DFT results

formula; symmetry; case; functional; remark; result
bare molybdenum (110) substrate; -; loss peak (mostly the umbrella of CH3 bonded to Si) in the infrared difference spectrum (after less before, reacting groups only, field normal to the surface, 20 cm-1 line width) of the step F* + SiMe3* → SiMe3F (earlier: SiMe3F dissociates at its bond to F), 1.1 nm² cell; r2SCAN+rVV10; "such values missed their lab check in r2SCAN+rVV10; the product may have lower forms"; vibrational frequency in the harmonic approximation 1240 cm^-1
α-quartz SiO2(0001) with 9.7 geminal silanols per nm²; -; "band of the rock of CH3 bonded to Si (the highest in wavenumber of 3 such; 3 modes per cell) at the reacting site after the step O-H* + SiMe3(NMe2) → O-SiMe3* + HNMe2, 1.4 nm² cell"; rev-vdW-DF2; "such values missed their lab check in r2SCAN+rVV10; the product may have lower forms"; intensity-weighted harmonic frequency ΣI_iω_i/ΣI_i 852 cm^-1
ZrHfO₄; Pc, monoclinic; W_Hf–Si_Hf pair, polar orthorhombic phase, Hf and Zr in alternate (001) planes, charge +2, C1 symmetry, local vibrational mode: the highest of 3 found about its light atoms; RPBE at r2SCAN's lattice; its lab check passed, but had no case like this; ω_harm (96-site cell, 1 k-point) 858 cm^-1
alpha-quartz GeO2; P3121; N on O's site next to interstitial H, charge 0, C1 symmetry, local vibrational mode: the 2nd highest of 3, a bend or wag of H across its bond to N; DFT-r2SCAN; -; "vibrational frequency in the harmonic approximation 1221 cm^-1; harmonic vibrational frequency with the defect's ¹⁴N replaced by ¹⁵N 1215 cm^-1"
otherwise hydrogen-covered silicon (110) face; -; band of the antisymmetric Si-Cl stretch of Cl bonded to Si (one mode per cell) at the reacting site after the step SiHCl3(g) → SiHCl2* + Cl* (at two bonded surface atoms (bare Ge and bare Ge)), 1.3 nm² cell; rev-vdW-DF2; the product may have lower forms; vibrational frequency in the harmonic approximation 542 cm^-1
bare Rh(111); -; band of the antisymmetric Mo-O stretch of O bonded to Mo and Rh (one mode per cell) at the reacting site before the step MoO2Cl* → MoO2* + Cl* (earlier: MoO2Cl2 dissociates at its bond to Cl), 1.0 nm² cell; rev-vdW-DF2; such values missed their lab check in r2SCAN+rVV10; vibrational frequency in the harmonic approximation 773 cm^-1
rutile SnO₂; P4₂/mnm, tetragonal; Si_Sn, charge 0, D2h symmetry, local vibrational mode: the 3rd highest of 3, in a phonon gap; PBEsol at r2SCAN's lattice; "its lab check passed, but had no case like this; may lie within the host's longitudinal optical band"; vibrational frequency in the harmonic approximation 393 cm^-1
zinc-blende InP; -; P_In–P_In pair, charge -2, C1 symmetry, local vibrational mode: the 3rd highest of 10 found about its light atoms, mainly a stretch of P-P; HSE06 at r2SCAN's lattice; further local modes may be missing; ω_harm (64-site cell, 1 k-point) 435 cm^-1
hydroxylated monoclinic HfO₂(001) (bridging OH density 7.6 nm⁻²); -; "band of the O-H stretch of OH bonded to two Hf (one mode per cell) at the reacting site before the step O-H* + (O)2HfCl2* → (O)3HfCl* + HCl (earlier: HfCl4 binds at O-H and loses Cl as HCl, then the grafted group loses Cl as HCl to another O-H; one surface proton had also moved), 1.1 nm² cell"; DFT-PBEsol; such values missed their lab check in r2SCAN+rVV10; vibrational frequency in the harmonic approximation 3705 cm^-1
hexagonal La₂O₃; -; N_O–Al_La pair, charge -1, at a 4-fold site of O, C1 but nearly Cs symmetry, local vibrational mode: the 2nd highest of 4, mainly a stretch of O-Al; RPBE at r2SCAN's lattice; its lab check passed, but had no case like this; vibrational frequency in the harmonic approximation 612 cm^-1
bare iridium (111) substrate; -; "band of the antisymmetric deformation of CH3 bonded to Ir (mixed with the antisymmetric deformation of CH3 bonded to Ga; 2 modes per cell) at the reacting site after the step GaMe3 → GaMe2* + Me*, 1.0 nm² cell"; DFT-PBEsol; "such values missed their lab check in r2SCAN+rVV10; the product may have lower forms"; intensity-weighted harmonic frequency ΣI_iω_i/ΣI_i 1361 cm^-1
a-InGaZnO₄ (6.9 OH/nm²); -; "band of the bend of OH bonded to Ga and In (the higher in wavenumber of 2 such; one mode per cell) at the reacting site before the step O-H* + O-HfCl3* → (O)2HfCl2* + HCl (earlier: HfCl4 binds at O-H and loses Cl as HCl), 1.2 nm² cell"; r2SCAN+rVV10; "such values missed their lab check in r2SCAN+rVV10; one small patch, and a learned potential made the glass"; "vibrational frequency in the harmonic approximation 853 cm^-1; harmonic wavenumber after deuteration (H → D) 660 cm^-1"
bixbyite In₂O₃; Ia3̄, cubic; Oᵢ–Zr_In pair, charge -1, C1 symmetry, local vibrational mode: the 3rd highest of 5, mostly of atoms other than the defect's O; DFT-r2SCAN; "its lab check passed, but had no case like this; may lie within the host's longitudinal optical band"; "vibrational frequency in the harmonic approximation 659 cm^-1; ω_harm (80-site cell, 1 k-point) 683 cm^-1; ω_harm (¹⁶O→¹⁸O at defect O) 656 cm^-1; harmonic wavenumber after ¹⁶O → ¹⁸O isotope substitution at an O site 2.46 Å from the defect O atom 653 cm^-1"
periclase (MgO); -; V_Mg–N_O pair, charge +1, Cs symmetry, local vibrational mode: the only one, mainly a stretch of O-N; PBEsol at r2SCAN's lattice; its lab check passed, but had no case like this; vibrational frequency in the harmonic approximation 1147 cm^-1
β-Si₃N₄(0001) (NH₂: 6.0 nm⁻², NH: 6.0 nm⁻²); -; "band of the wag of NH2 bonded to Si (mixed with the bend of NH bonded to two Si; one mode per cell) at the reacting site after the step Ru(chd)(CO)3 → Ru(chd)(CO)2* + CO (chd = 1,3-cyclohexadiene), 1.5 nm² cell"; DFT-PBEsol; "such values missed their lab check in r2SCAN+rVV10; the product may have lower forms; less sure, as it couples to atoms that were held"; vibrational frequency in the harmonic approximation 709 cm^-1
monoclinic ZrO2; P21/c; C on O's site next to Ga on Zr's site, charge +1, at a 3-fold site of O, C1 symmetry, local vibrational mode: the 2nd highest of 2, an asymmetric O-C-O stretch; PBEsol at r2SCAN's lattice; "its lab check passed, but had no case like this; the structure may be metastable in r2SCAN"; vibrational frequency in the harmonic approximation 906 cm^-1
3C-SiC; F4̄3m, cubic; Hᵢ–Al_Si pair, 3C polytype, charge 0, Cs symmetry, local vibrational mode: the 3rd highest of 3, a bend or wag of H across its bond to C, in a phonon gap; HSE06 at r2SCAN's lattice; its lab check passed, but had no case like this; vibrational frequency in the harmonic approximation 670 cm^-1
2H-WSe2; P63/mmc; O on Se's site next to a vacancy of Se, 2H polytype, at the measured lattice, charge -1, Cs but nearly C3v symmetry, local vibrational mode: the 3rd highest of 3; RPBE; -; vibrational frequency in the harmonic approximation 462 cm^-1
2H-WS₂; P6₃/mmc, hexagonal; Hᵢ–Mo_W pair, 2H polytype, at the measured lattice, charge +1, Cs symmetry, local vibrational mode: the highest of 5; RPBE; -; vibrational frequency in the harmonic approximation 1581 cm^-1
B3 AlAs; -; V_As–C_As pair, charge 0, Cs symmetry, local vibrational mode: the 3rd highest of 11 found about its light atoms, mainly a stretch of Al-C; PBEsol at r2SCAN's lattice; the defect has a further local mode, which wasn't calculated; ω_harm (64-site cell, 1 k-point) 572 cm^-1
zinc-blende ZnSe; F-43m; vacancy of Zn next to interstitial H, charge -1, C3v symmetry, local vibrational mode: the 2nd highest of 2, a bend or wag of H across its bond to Se, 2-fold degenerate; PBEsol at r2SCAN's lattice; -; ω_harm (64-site cell, 1 k-point) 474 cm^-1
bare ruthenium (0001) substrate; -; "band of the C-C stretch of CH bonded to two C and Ru (mixed with the bend of CH bonded to two C and two Ru; the 4th highest in wavenumber of 4 such; one mode per cell) at the reacting site after the step RuCp2 → C10H9Ru* + H* (RuCp2 dissociates at a C-H bond of a ring), 1.0 nm² cell"; rev-vdW-DF2; "such values missed their lab check in r2SCAN+rVV10; the product may have lower forms"; vibrational frequency in the harmonic approximation 1048 cm^-1
clean (101) surface of anatase TiO₂; -; band of the Mo-O stretch of O bonded to Mo and Ti (one mode per cell) at the reacting site after the step MoO2Cl2 → MoO2Cl* + Cl*, 1.2 nm² cell; r2SCAN+rVV10; "such values missed their lab check in r2SCAN+rVV10; the product may have lower forms"; vibrational frequency in the harmonic approximation 881 cm^-1
zinc-blende SiGe; F4̄3m, cubic; Fᵢ–Sb_Si pair, an ordered alloy, charge 0, Cs symmetry, local vibrational mode: the highest of 5 found about its light atoms, mostly of atoms other than the defect's F; RPBE at r2SCAN's lattice; the defect has a further local mode, which wasn't calculated; ω_harm (64-site cell, 1 k-point) 427 cm^-1
β-Ga₂O₃; C2/m, monoclinic; Zn_Ga–Si_Ga pair, charge 0, at a 4-fold site of Ga, C1 symmetry, local vibrational mode: the 4th highest of 4, mostly of atoms other than the defect's Si; DFT-r2SCAN; "its lab check passed, but had no case like this; may lie within the host's longitudinal optical band"; vibrational frequency in the harmonic approximation 819 cm^-1
wurtzite GaN; P6₃mc, hexagonal; Beᵢ, charge +2, C3v symmetry, local vibrational mode: the 2nd highest of 3, in a phonon gap; PBEsol at r2SCAN's lattice; its lab check passed, but had no case like this; vibrational frequency in the harmonic approximation 467 cm^-1
zinc-blende CdTe; F-43m; As on Te's site next to P on Te's site, charge +1, Cs symmetry, local vibrational mode: the 2nd highest of 4; RPBE at r2SCAN's lattice; -; ω_harm (64-site cell, 1 k-point) 283 cm^-1
wurtzite ZnO; P63mc; In on Zn's site next to Na on Zn's site, charge 0, Cs symmetry, local vibrational mode: the only one, in a phonon gap; RPBE at r2SCAN's lattice; its lab check passed, but had no case like this; vibrational frequency in the harmonic approximation 281 cm^-1
w-AlN; -; Si_Al–O_N pair, charge 0, Cs symmetry, local vibrational mode: the highest of 2, mostly of atoms other than the defect's O and Si, in a phonon gap; PBEsol at r2SCAN's lattice; its lab check passed, but had no case like this; vibrational frequency in the harmonic approximation 601 cm^-1